DFT results

| compound | space group | method | refractive index at long wavelengths | electronic permittivity | refractive index at 589 nm | birefringence at long wavelengths | birefringence at 589 nm | onset of direct absorption at 1 per μm [eV] |
|---|---|---|---|---|---|---|---|---|
| Fe2F5·2H2O | C2/c | r²SCAN+U shifted to the HSE06 gap | 1.57 | 2.45 | 1.54 | 0.050 | 0.074 | 1.45 |